Computed values

With r2SCAN meta-GGA, we obtain for ZrTiB2 (space group Amm2) a formation energy of -0.77 eV per atom. Calculations on LaAsTe (space group Pnma) with a symmetry test for polarity (on r2SCAN+rVV10's structure) yield an intrinsic coercive field of 0.0 MV/cm. With DFT (PBEsol), we obtain for Pd2Cu3Hg4In (space group P4/mmm) a mean atomic volume of 16.3 Å³ per atom. With r2SCAN with independent particles and HSE06's gap, we obtain for B<sub>3</sub>AsSe<sub>6</sub> (space group Pa-3) (gap: HSE06, wavelength: 405, thickness: 500) a difference in optical absorption threshold between polarizations of 0.00 eV, an α at λ = 405 nm of 0.00 per μm, an IPA optical dielectric constant of 4.83 and a reciprocal dispersive power of 10.6. Calculations on ScRh<sub>4</sub>Ir (space group C2/m) with r2SCAN, from the optical spectrum yield a free-carrier plasma frequency ω<sub>p</sub> of 4.08 eV. Calculations on Y<sub>2</sub>MgCu<sub>2</sub> (space group P4/mbm) with r2SCAN meta-GGA yield a hyperbolic bandwidth of 0.00 eV, a L* of 78 and a lowest of the three principal plasma energies of 3.93 eV. With r2SCAN+rVV10, we obtain for InGa<sub>2</sub>AlSb<sub>4</sub> (space group Pmn2<sub>1</sub>) a DOS effective mass of electrons m<sub>de</sub> of 0.26 m_e, a m*<sub>e</sub> along the heaviest axis of 1.60 m_e, an interband spacing to the next-higher band at the electron band edge of 0.11 eV, a hole DOS mass of 0.48 m_e, a maximum eigenvalue of the hole effective-mass tensor of 1.47 m_e and a minimum CB to CB+1 separation ΔE<sub>min</sub> around the CBM of 0.10 eV. With r2SCAN meta-GGA, we obtain for AuReO4 (space group P3121) a net magnetic moment μ of 0.00 μB/atom. Calculations on Na<sub>2</sub>O<sub>2</sub> (space group Cmce) with r2SCAN, of the electrons alone, at long wavelengths yield a birefringence magnitude of 0.108 and a refractive index of 1.522. Calculations on KCl<sub>3</sub> (space group C2/m) with DD-r2SCANH yield a calculated band gap of 4.17 eV. With r2SCAN+D4, we obtain for HCN (space group Imm2) a mean atomic volume of 13.0 Å³ per atom. With r2SCAN meta-GGA, we obtain for Rb<sub>6</sub>SeI (space group Amm2) a net magnetic moment μ of 0.00 μB/atom.